Ta3WB3 (space group R3m), +2.25% uniaxial strain along [0001] by AM05 → DOS within ~0.2 eV of E_F 0.424 states/eV per atom
orthorhombic Sr3In2SnGe (space group Imm2), using the Sr3Al2SnGe cell parameters by DFT (PBEsol) → DOS within ~0.2 eV of E_F 0.291 states/eV per atom
rhombohedral WMoSi3C5 (space group R3m), (0001) plane strained biaxially by -1.5% by DFT (PBEsol) → DOS within ~0.2 eV of E_F 0.354 states/eV per atom, strain energy 8.164 meV per atom, average in-plane normal stress (+ tensile, − compressive) -7.839 GPa
tetragonal Ni8Mg (space group I4/mmm) by r2SCAN meta-GGA → DOS within ~0.2 eV of E_F 1.066 states/eV per atom, spin polarization near the Fermi level -69.76 %, arithmetic mean of the Voigt and Reuss shear moduli 90.55 GPa, isotropic Young's modulus in the Voigt–Reuss–Hill (VRH) scheme 232.2 GPa, elastic constant C11 320.6 GPa, elastic constant C12 67.74 GPa
orthorhombic Ni3O2 (space group Cmcm) by SOGGA → DOS within ~0.2 eV of E_F 1.097 states/eV per atom, spin polarization near the Fermi level -52.89 %, largest local magnetic moment (spin contribution) 0.859 Bohr magnetons
W2CrMn (space group Fm-3m), on the lattice of Nb2CrMn by HSE06 hybrid DFT → DOS within ~0.2 eV of E_F 0.470 states/eV per atom, spin polarization near the Fermi level 15.76 %, arithmetic mean of the Voigt and Reuss shear moduli 81.56 GPa, isotropic Young's modulus in the Voigt–Reuss–Hill (VRH) scheme 215.3 GPa, elastic constant C11 296.1 GPa, elastic constant C12 150.6 GPa
orthorhombic HfZr2PtAu2Al3 (space group Amm2), (001) plane strained biaxially by -1.5% by r2SCAN meta-GGA → DOS within ~0.2 eV of E_F 0.333 states/eV per atom, strain energy 6.925 meV per atom, average in-plane normal stress (+ tensile, − compressive) -4.143 GPa
rhombohedral Sn4SiGe3 (space group R3m), -0.75% [0001] uniaxial strain by DFT (PBEsol) → DOS within ~0.2 eV of E_F 0.130 states/eV per atom, strain energy 0.477 meV per atom, σ (uniaxial, tension positive) -0.632 GPa